DFT results

Hf5Sb4 (I4/m) / mBEEF / density of states within about 0.2 eV of the Fermi energy: 0.854 states/eV per atom